[RPBE//rev-vdW-DF2] the reaction cyclo[C(CH3)(SiI2)CHCHCHCH]* → (MeCp)* + SiI2* on Si-terminated ZrSi2(021) (axes c < a < b): barrier height from the adsorbed reactant to the transition state = 0.12 eV
[r2SCAN+rVV10//rev-vdW-DF2] H elimination from cyclo[C(CH3)(SiH2)CHCHCHCH]* to cyclo[C(CH3)(SiH)CHCHCHCH]* + H* on HfSi(210) with Si termination (axes b < c < a) (remark: the same calculation in rev-vdW-DF2 missed its lab check): barrier height from the adsorbed reactant to the transition state = 0.38 eV
[rev-vdW-DF2] reaction AlCpI* → AlI* + (Cp)* on Al/Cu-terminated θ-CuAl2(101) (remark: this method missed its lab check): barrier height from the adsorbed reactant to the transition state = 0.26 eV
[RPBE//rev-vdW-DF2] reaction Ru(acac)3* → Ru(CH3C(O)CC(CH3)O)(acac)2* + H* on Al-terminated RuAl(100) precovered with 11.2 H per nm², 1.61 nm² cell, acac: acetylacetonate (remark: the barrier may be far too high, as the path may not begin at the reactant's lowest pose): barrier height from the adsorbed reactant to the transition state = 3.65 eV
[rev-vdW-DF2] dissociation of adsorbed Mo(PF3)6 into adsorbed Mo(PF3)5 and PF3 on the Si-terminated (112) surface of tetragonal MoSi2 carrying 2.4 Cl atoms per nm², 1.65 nm² cell (remark: this method missed its lab check on clean surfaces' barriers): barrier height from the adsorbed reactant to the transition state = 1.57 eV, transition-state energy referenced to the vapour-phase reactant = 0.97 eV, change in transition-state energy from the clean surface, with both energies relative to the gas = 0.14 eV
[RPBE//rev-vdW-DF2] HCl* decomposition into Cl* and H* on the Si-terminated (111) surface of CoSi2 precovered with 5.4 N atoms per nm², 1.12 nm² cell (remark: the surface itself rearranges; the layer rearranges into a lower form than its reference; an adsorbed state may be short-lived; only a state on top of the layer, and a chemisorbed one may have been missed; counts from the reactant's rearranged layer; may include a further rebuilding of the surface; the layer is metastable): barrier height from the adsorbed reactant to the transition state = 0.34 eV
[r2SCAN+rVV10//rev-vdW-DF2] CH3N(CH2)CH2* → CH3N(CH)CH2* + H* on Pt(111) (remark: the same calculation in rev-vdW-DF2 missed its lab check): barrier height from the adsorbed reactant to the transition state = 0.92 eV
[optB88-vdW//rev-vdW-DF2] the reaction Al(CH2CHCH2)I2* → AlI2* + CH2CHCH2* on Al-terminated Ni2Al3(10-11) (remark: the same calculation in rev-vdW-DF2 missed its lab check; the barrier may be too low, as DFT didn't follow the whole path): barrier height from the adsorbed reactant to the transition state = 0.75 eV, transition-state energy referenced to the vapour-phase reactant = -2.61 eV
[rev-vdW-DF2] NH3* → NH2* + H* on Cp-precovered Rh(211) (1.7 Cp/nm²), 1.78 nm² cell (remark: this method missed its lab check on clean surfaces' barriers; the search may have missed a lower arrangement of the layer): barrier height from the adsorbed reactant to the transition state = 0.82 eV, reverse reaction barrier with respect to separately adsorbed products = 1.32 eV
[optB88-vdW//rev-vdW-DF2] adsorbed Al(CH3)3 splitting into adsorbed Al(CH3)2 and adsorbed CH3 on the Al-terminated (110) facet of Al3Ti, precovered with 3.6 CH3CH(CH3)O nm⁻², 1.4 nm² cell (remark: the same calculation in rev-vdW-DF2 missed its lab check on clean surfaces' barriers; an adsorbed state may be short-lived; the saddle has no imaginary mode on a rigid slab; the layer rearranges into a higher form than its reference, and a lower one may exist): barrier height from the adsorbed reactant to the transition state = 0.63 eV
[r2SCAN+rVV10//rev-vdW-DF2] CH3CH2OH(ads) → CH3CHOH(ads) + H(ads) on Ir(111) with 1.9 nm⁻² of preadsorbed hexafluoroacetylacetonate, 1.61 nm² cell, hfac: hexafluoroacetylacetonate (remark: the same calculation in rev-vdW-DF2 missed its lab check on clean surfaces' barriers; the barrier may be too high, as the path starts above the reactants' lowest state): barrier height from the adsorbed reactant to the transition state = 1.08 eV, reverse reaction barrier with respect to separately adsorbed products = 1.10 eV
[optB88-vdW//rev-vdW-DF2] reaction MoO2(acac)2* → MoO2(acac)* + acac* on Mo(321) precovered with 7.8 O per nm², 1.67 nm² cell, acac: acetylacetonate (remark: the same calculation in rev-vdW-DF2 missed its lab check on clean surfaces' barriers; DFT didn't follow the whole path): barrier height from the adsorbed reactant to the transition state = 1.04 eV, transition-state energy referenced to the vapour-phase reactant = -2.81 eV
[r2SCAN+rVV10//rev-vdW-DF2] CH3C(CH2)NCH2* dissociation to CH3C(CH2)NCH* and H* on NiSi(010) with mixed Ni/Si termination (indexed with b < a < c) (remark: the same calculation in rev-vdW-DF2 missed its lab check): barrier height from the adsorbed reactant to the transition state = 1.54 eV, transition-state energy referenced to the vapour-phase reactant = -2.47 eV
[r2SCAN+rVV10//rev-vdW-DF2] reaction Pt(CH3)3(Cp)* → Pt(CH3)2(Cp)* + CH3* on Si-terminated PtSi(011) (axes b < a < c) precovered with 17.7 Pt per nm², 1.58 nm² cell (remark: the same calculation in rev-vdW-DF2 missed its lab check on clean surfaces' barriers; an adsorbed state may be short-lived; the barrier may be far too high, as the path may not begin at the reactant's lowest pose): barrier height from the adsorbed reactant to the transition state = 0.97 eV
[rev-vdW-DF2] reaction Ru(EtCp)(dmpd)* → Ru(EtCp)* + dmpd* on Ru(10-15) precovered with 5.9 NH per nm², 1.69 nm² cell, dmpd: 2,4-dimethylpentadienyl (remark: this method missed its lab check on clean surfaces' barriers; the layer rearranges into a higher form than its reference, and a lower one may exist; the search may have missed a lower arrangement of the layer): barrier height from the adsorbed reactant to the transition state = 0.76 eV, transition-state energy referenced to the vapour-phase reactant = -1.28 eV
[RPBE//rev-vdW-DF2] reaction TiCp2* → Ti(Cp)* + (Cp)* on Si-terminated TiSi(210) (axes b < c < a) (remark: the surface itself rearranges; DFT didn't follow the whole path): barrier height from the adsorbed reactant to the transition state = 0.54 eV